Computed values

DFT-r2SCAN run on Sn2Si3Ge5 in No. 8, silicon-site aluminum (Al_Si) (site 1 of 2), on 1 of 9 sublattice sites finished: cell parameter a = 7.063 angstrom, b lattice parameter = 20.47 angstrom, c-axis lattice parameter = 4.072 angstrom, ⟨dNN⟩ (dopant site, 4-fold coordination) = 2.469 angstrom, relative change in mean atomic volume = 0.716 %
DFT-PBE run on bcc Fe in Im-3m, Ag substituting for Fe, 1 in 32 finished: cell parameter a = 2.856 angstrom, ⟨dNN⟩ (dopant site, 8-fold coordination) = 2.556 angstrom, relative change in mean atomic volume = 2.769 %
r2SCAN+D3(BJ) run on ZrHfSe2Te2 in No. 164, hafnium-site niobium (Nb_Hf), on 1 of 4 sublattice sites finished: cell parameter a = 3.823 angstrom, c-axis lattice parameter = 12.98 angstrom, ⟨dNN⟩ (dopant site, 6-fold coordination) = 2.822 angstrom, relative change in mean atomic volume = -1.959 %
DFT-PBEsol run on ZnMgTe2 in No. 156, tellurium-site chlorine (Cl_Te) (next to 3 Mg and 1 Zn), on 1 of 18 sublattice sites finished: cell parameter a = 4.398 angstrom, c-axis lattice parameter = 7.324 angstrom, ⟨dNN⟩ (dopant site, 4-fold coordination) = 2.863 angstrom, relative change in mean atomic volume = 0.105 %
DFT-PBEsol run on NbTiN2 in No. 141, nitrogen-site sulfur (S_N), doped with 6.25% sulfur finished: cell parameter a = 4.343 angstrom, c-axis lattice parameter = 8.715 angstrom, ⟨dNN⟩ (dopant site, 6-fold coordination) = 2.384 angstrom, relative change in mean atomic volume = 3.487 %
DFT-PBEsol run on WHfO5 in No. 26 finished: cell parameter a = 3.527 angstrom, b lattice parameter = 11.29 angstrom, c-axis lattice parameter = 6.014 angstrom, ρ = 6.137 g/cc, mean nearest-neighbour (NN) spacing = 1.843 angstrom, average distance between W and its 4 nearest neighbours = 1.808 angstrom
DFT-r2SCAN run on SnSi5 in No. 44, silicon-site aluminum (Al_Si) (next to 4 Si), doped with 20% aluminum finished: cell parameter a = 3.769 angstrom, b lattice parameter = 12.30 angstrom, c-axis lattice parameter = 5.981 angstrom, ⟨dNN⟩ (dopant site, 4-fold coordination) = 2.485 angstrom, relative change in mean atomic volume = 4.115 %
DFT-r2SCAN run on SnSi2 in No. 119 finished: cell parameter a = 4.103 angstrom, c-axis lattice parameter = 17.54 angstrom, ρ = 3.933 g/cc, mean nearest-neighbour (NN) spacing = 2.493 angstrom, average distance between Sn and its 4 nearest neighbours = 2.573 angstrom
DFT-PBEsol run on Cu2AgNi in No. 11, copper-site lithium (Li_Cu) (next to 9 Cu and 3 Ni), doped with 12.5% lithium finished: cell parameter a = 4.552 angstrom, b lattice parameter = 2.640 angstrom, c-axis lattice parameter = 8.508 angstrom, ⟨dNN⟩ (dopant site, 12-fold coordination) = 2.565 angstrom, relative change in mean atomic volume = 0.401 %
DFT-PBE run on Co7Zr4Ge6 in No. 229, zirconium-site hafnium (Hf_Zr), doped with 12.5% hafnium finished: cell parameter a = 7.877 angstrom, ⟨dNN⟩ (dopant site, 12-fold coordination) = 2.805 angstrom, relative change in mean atomic volume = -0.136 %
DFT-PBE run on In5AlN6 in P3m1, S substituting for N (site 4 of 6), 1 in 24 finished: cell parameter a = 3.528 angstrom, c-axis lattice parameter = 17.32 angstrom, ⟨dNN⟩ (dopant site, 4-fold coordination) = 2.483 angstrom, relative change in mean atomic volume = 2.614 %
PBE+D3(BJ) run on SnHfS3Se in No. 156, selenium-site arsenic (As_Se), on 1 of 4 sublattice sites finished: cell parameter a = 3.640 angstrom, c-axis lattice parameter = 11.74 angstrom, ⟨dNN⟩ (dopant site, 3-fold coordination) = 2.728 angstrom, relative change in mean atomic volume = -0.876 %
DFT-PBEsol run on Ni3Co4Fe7 in No. 123 finished: cell parameter a = 2.854 angstrom, c-axis lattice parameter = 18.89 angstrom
DFT-r2SCAN run on Si3C in No. 44 finished: cell parameter a = 3.398 angstrom, b lattice parameter = 11.55 angstrom, c-axis lattice parameter = 6.061 angstrom
DFT-PBEsol run on Ge2PbC3 in No. 156, lead-site aluminum (Al_Pb), on 1 of 4 sublattice sites finished: cell parameter a = 2.941 angstrom, c-axis lattice parameter = 11.10 angstrom, average nearest-neighbor distance at the doped site = 2.015 angstrom, relative change in mean atomic volume = -2.469 %
rev-vdW-DF2 run on ZnSnS2 in R3m finished: cell parameter a = 3.849 angstrom, c-axis lattice parameter = 23.27 angstrom, ρ = 4.142 g/cc, mean nearest-neighbour (NN) spacing = 2.442 angstrom, average interlayer spacing = 7.757 angstrom
DFT-PBEsol run on ZnCdO2 in No. 156 finished: cell parameter a = 3.369 angstrom, c-axis lattice parameter = 5.615 angstrom
DFT (LDA) run on 1T-PtTe2 finished: cell parameter a = 4.012 angstrom, c-axis lattice parameter = 5.044 angstrom, ρ = 10.63 g/cc, mean nearest-neighbour (NN) spacing = 2.673 angstrom, minimum atomic pair distance r_min = 2.673 angstrom [experiment: a = 4.01, c = 5.201 Å (CdI2 type), density 10.16 g/cm³ (moncheite)]
DFT-r2SCAN run on Nb2CN in No. 6 finished: cell parameter a = 6.293 angstrom, b lattice parameter = 3.147 angstrom, c-axis lattice parameter = 8.934 angstrom, β (conventional cell) = 90.21 deg
DFT-r2SCAN run on MgGeAs2 in I-42d finished: cell parameter a = 5.956 angstrom, c-axis lattice parameter = 11.11 angstrom, ρ = 4.158 g/cc, mean nearest-neighbour (NN) spacing = 2.482 angstrom, average distance between Ge and its 4 nearest neighbours = 2.439 angstrom
DFT-PBE run on Sn2TiHfS8 in No. 12 finished: cell parameter a = 12.57 angstrom, b lattice parameter = 7.438 angstrom, c-axis lattice parameter = 7.164 angstrom
PBE+D3(BJ) run on Sn2Zr2S7Se in No. 156, tin-site antimony (Sb_Sn) (site 1 of 2), doped with 25% antimony finished: cell parameter a = 3.666 angstrom, c-axis lattice parameter = 23.37 angstrom, ⟨dNN⟩ (dopant site, 6-fold coordination) = 2.624 angstrom, relative change in mean atomic volume = 0.420 %
DFT-r2SCAN run on InSe, Cd substituting for In in a sheet, 1 in 16 finished: cell parameter a = 4.082 angstrom, b lattice parameter = 11.06 angstrom, thickness excluding van der Waals radii = 3.416 angstrom, ⟨dNN⟩ (dopant site, 4-fold coordination) = 2.726 angstrom, per-atom area change ΔA/A0 = -0.016 %
DFT-PBE run on Sn2Au4K in No. 140 finished: cell parameter a = 9.071 angstrom, c-axis lattice parameter = 8.375 angstrom, ρ = 10.26 g/cc, mean nearest-neighbour (NN) spacing = 2.890 angstrom, average distance between Sn and its 8 nearest neighbours = 2.949 angstrom
DFT-r2SCAN run on TaNaN2 in No. 166 finished: cell parameter a = 3.124 angstrom, c-axis lattice parameter = 16.88 angstrom [experiment: a = 3.139, c = 16.925 Å]
DFT-PBEsol run on Ir3CaSrO8 in No. 160, oxygen-site nitrogen (N_O) (site 3 of 4), on 1 of 16 sublattice sites finished: cell parameter a = 6.276 angstrom, c-axis lattice parameter = 15.24 angstrom, ⟨dNN⟩ (dopant site, 2-fold coordination) = 1.847 angstrom, relative change in mean atomic volume = 0.244 %
DFT-PBEsol run on Cd3Se2Te in No. 156, selenium-site antimony (Sb_Se) (site 1 of 4), doped with 25% antimony finished: cell parameter a = 4.385 angstrom, c-axis lattice parameter = 22.30 angstrom, ⟨dNN⟩ (dopant site, 4-fold coordination) = 2.814 angstrom, relative change in mean atomic volume = 2.524 %
DFT-r2SCAN run on Cr2CdS4 in No. 141, cadmium-site iron (Fe_Cd), on 1 of 4 sublattice sites finished: cell parameter a = 7.221 angstrom, c-axis lattice parameter = 10.23 angstrom, ⟨dNN⟩ (dopant site, 4-fold coordination) = 2.349 angstrom, relative change in mean atomic volume = -1.925 %
PBE+D3(BJ) run on chloromagnesite (MgCl2) finished: cell parameter a = 3.617 angstrom, c-axis lattice parameter = 17.57 angstrom, ρ = 2.382 g/cc, mean nearest-neighbour (NN) spacing = 2.501 angstrom, average interlayer spacing = 5.857 angstrom [experiment: a = 3.632, c = 17.795 Å (chloromagnesite, 298 K, X-ray diffraction), density 2.325 g/cm³ (298 K)]
rev-vdW-DF2 run on Pt2S2SeTe in P3m1, Ga substituting for Pt (next to 3 S and 3 Te), 25% Ga finished: cell parameter a = 3.700 angstrom, c-axis lattice parameter = 10.61 angstrom, ⟨dNN⟩ (dopant site, 6-fold coordination) = 2.689 angstrom, relative change in mean atomic volume = 4.823 %
DFT-PBEsol run on Nb2Ta2P3N in No. 5 finished: cell parameter a = 4.555 angstrom, b lattice parameter = 11.10 angstrom, c-axis lattice parameter = 4.548 angstrom, β (conventional cell) = 91.34 deg
DFT-PBEsol run on LiHF2 in No. 166 finished: cell parameter a = 2.975 angstrom, c-axis lattice parameter = 13.15 angstrom, ρ = 2.270 g/cc, mean nearest-neighbour (NN) spacing = 1.361 angstrom, average distance between Li and its 6 nearest neighbours = 2.013 angstrom [experiment: a = 3.003, c = 13.186 Å (CsCl2I type), density 2.22 g/cm³]